Calculated properties

* O_i near the m-ZrO2(001)/a-SiO2 interface, 2.4 Å into the monoclinic ZrO2 from interface 1, bonded to 1 O at charge +2, bonded to 1 Si + 1 Zr at charge -2: HSE06 (remark: one site in one model; a metastable level; the defect moves or rebonds away from this site; this method missed its lab check) transition level above valence band of monoclinic ZrO2 (+1/0) 1.07 eV, transition level below conduction band of monoclinic ZrO2 (+1/0) 4.14 eV, transition level above valence band of amorphous SiO2 (+1/0) 1.60 eV, transition level below conduction band of amorphous SiO2 (+1/0) 5.87 eV, transition level above valence band of monoclinic ZrO2 (0/-1) 2.49 eV, transition level below conduction band of monoclinic ZrO2 (0/-1) 2.72 eV